{"formula": "Fe2Ga2S5", "sg": "P63/mmc", "xc": "hybrid DFT (HSE06)", "remark": "not the ground state", "magnetic moment [μB per atom]": 0.89}
{"formula": "ordered HgS0.5Se0.25Te0.25", "sg": "I-42m, tetragonal", "case": "As atom occupying a Te lattice site, 1 in 4", "xc": "hybrid DFT (HSE06)", "calculated gap between the highest occupied and lowest unoccupied levels [eV]": 0.000}
{"formula": "SnSc8Sb5", "sg": "I-4, tetragonal", "case": "neutral interstitial Ar atom, 28-atom cell, from the pure elements", "xc": "optPBE-vdW", "remark": "doubtful: it includes the strain energy of another functional's geometry", "defect formation enthalpy ΔHf [eV]": 5.73}
{"formula": "ordered NaCl0.8Br0.2", "sg": "C2/m, monoclinic", "case": "(110) slab, 3.8 Å film", "xc": "DFT (PBEsol)", "ionisation energy [eV]": 6.48}